{"formula": "clean α-Al2O3(0001) slab", "case": "surface Al atom (bonded to 3 O and H; 0.2 Å above the adsorbate-free surface's top heavy atom) beside reacted SiHMe3 (split into C2H7Si (on Al and O) and CH3 (on Al)), adsorbed at a surface density of 0.73 × 10¹⁴ per cm²", "xc": "r2SCAN on r2SCAN+rVV10 geometries", "remark": "other products may be lower", "Bader charge of Al (ground state) [e]": 2.45, "Bader charge of Al (with the core hole, counting its charge) [e]": 2.85}